First-principles data

Task: estimate the DFT (r2SCAN) result for a Ga atom (bonded to 5 O; 3.99 Å from the defect) at interstitial H (charge +1; as a hydroxyl; nearest metals Ga at 2.4 Å, In at 2.6 Å, Zn at 3.2 Å, Zn at 3.4 Å and Ga at 3.8 Å) in amorphous InGaZnO4 of low density (5.24 g/cm³) (remark: not checked against measurements; a learned potential made the glass; the structure isn't a minimum in HSE06; without the cell's charged background, about 0.2 eV higher per unit of positive charge; with the core hole its sign may differ).
Answer: initial-state chemical shift of the Ga 1s binding energy from its mean in the defect-free film 0.21 eV and change in the atom's initial-state Ga 1s binding energy on introducing the defect -0.07 eV